Na2AgInF6 (R3) was studied in DFT-HSE06, where its calculated lowest direct bandgap equals 4.09 eV and its calculated band gap in the presence of spin-orbit coupling equals 3.98 eV.
Within r²SCAN+rVV10, Cs2CuAmBr6 (Fm-3m) is found to have an average Bader charge of Cs of 0.86 e, an average Bader charge of Cu of 0.72 e, an average Bader charge of Am of 1.74 e and an average Bader charge of Br of -0.70 e.
Zr2RhCu (P21/m) was studied in DFT-r2SCAN, where its elastic stiffness C11 equals 195 GPa, its elastic stiffness C12 equals 123 GPa, its elastic stiffness C13 equals 110 GPa, its elastic stiffness C22 equals 216 GPa, its elastic stiffness C23 equals 131 GPa and its elastic stiffness C33 equals 169 GPa.
The Mössbauer hyperfine parameters of 189Os in Br12OsSe2 (C2/m, monoclinic) was studied in r²SCAN+rVV10, where its Os IS (vs. 189Ir source) equals 0.93 mm/s.